Task: estimate the DFT (PBEsol) result for the KMnCl3 (100) surface [P4/mbm] (3.4 Å thin film) (remark: not the ground state).
Answer: surface energy 0.2 J/m2

Q: What does PET-OMAD-S (machine-learned potential) give for a neutral Cu vacancy defect (VCu) (site 3 of 3) in RuCu3Al6 [P3m1] (40 atoms per supercell, pure elements as reference)?
A: The formation energy is 1.4 eV.

Q: What does DFT (PBEsol) give for a neutral O vacancy defect (VO) (site 6 of 7) in BaCuP2O7 [P-1] (supercell size: 44 atoms) (remark: doubtful: two programs disagree under PBEsol)?
A: The net spin moment of the cell is 4 μB.

Task: estimate the MACE-MPA-0 (machine-learned potential) result for Ba3SrBi4O10 [Pmc21].
Answer: energy of mixing from Sr2Bi2O5 and Ba2Bi2O5 in the Pnma structure 1.509 meV/atom

Task: estimate the r2SCAN meta-GGA result for a neutral Ag vacancy defect (VAg) in CsAgSe4 [P2_12_12_1] (24 atoms per supercell, pure elements as reference).
Answer: formation energy 1.0 eV

Q: What does HSE06 hybrid DFT give for trigonal Li2ZrF6?
A: The calculated smallest direct gap is 9.232 eV.

Q: What does MACE-MPA-0 (machine-learned potential) give for the RuBiO4 (001) surface [P2_1/c] (3.7 Å thin film)?
A: The surface energy is 0.5 J/m2.

Q: What does DFT-LDA give for the (001) surface of MnSi2 [I4/mmm] (7.3 Å film) (remark: doubtful: it includes the strain energy of another functional's geometry)?
A: The surface energy is 2.3 J/m2.

Q: What does rMS-RPBEl give for LaPd2GaGe [P4/nmm]?
A: The density of states within about 0.2 eV of the Fermi level is 0.623 states/eV per atom.

Task: estimate the r²SCAN+rVV10 result for Ni3GaC [R-3m].
Answer: density of states within about 0.4 eV of the Fermi level 0.477 states/eV per atom

Q: What does MACE-MPA-0 (machine-learned potential) give for HfZr2SnO8 [P-42m]?
A: The bulk modulus is 220 GPa.

Q: What does MS1 give for Br substituting for F (BrF) in a sheet of CuF3 (substitution level 1/24) (remark: doubtful)?
A: The ionization potential is 9.3 eV.

Q: What does HSE06 hybrid DFT give for Cd2SiGePAs3 [P1]?
A: The calculated band gap is 1.3 eV.

Task: estimate the MS1 result for the RbSnInCl6 (11-20) surface [P312] (7.0 Å thin film).
Answer: ionization potential 7.0 eV

Q: What does vdW-DF2 give for NiRe2O8 [P-3m1] (remark: doubtful: it includes the strain energy of another functional's geometry)?
A: The formation energy is -1.8 eV/atom.

Task: estimate the DFT (PBEsol) result for Cr2AgS4 [C2/m].
Answer: lattice constant a 13.46 Å, lattice constant b 3.424 Å, lattice constant c 5.824 Å, density 4.649 g/cm³, mean distance to the nearest neighbour 2.362 Å and β of the conventional cell 115.2 °

Q: What does PET-OMAD-S (machine-learned potential) give for MgZnSnHgTe4 [C2]?
A: The energy of mixing from MgZnHg2Te4 and MgZnSn2Te4 in the I-42m structure is 7.960 meV/atom.

Task: estimate the r2SCAN meta-GGA result for Bi substituting for Ge (BiGe) in SrMg6Ge2 [P4/mmm] (substitution level 1/8).
Answer: substitution energy 0.1 eV

Task: estimate the HISS result for the Hf3IrAu2Al3 (10-10) surface [P-62m] (5.8 Å thin film) (remark: doubtful: it includes the strain energy of another functional's geometry).
Answer: surface energy 2.2 J/m2

Q: What does HSE06 hybrid DFT give for Ti2VSi2Ge [Cmmm] (remark: doubtful: it includes the strain energy of another functional's geometry)?
A: The formation energy is -0.5 eV/atom.

Task: estimate the HSE06 hybrid DFT result for neutral Co on the Hf site (CoHf) in HfCo5 [F-43m] (cobalt-rich, 24 atoms/cell) (remark: doubtful: it includes the strain energy of another functional's geometry).
Answer: formation energy -0.8 eV

Q: What does r²SCAN+SOC give for the Hf3TiIn (001) surface [Cmcm] (8.7 Å thin film) (remark: doubtful: it includes the strain energy of another functional's geometry)?
A: The surface energy is 1.8 J/m2.

Q: What does DFT (PBEsol) give for Sc4AsTe3 [I4/mmm]?
A: The lowest optical phonon at the zone centre (negative if imaginary) is 43.30 cm⁻¹.

Q: What does HSE12s give for the (010) surface of BaLaCuS3 [P21/m] (6.1 Å film)?
A: The ionization potential is 4.6 eV.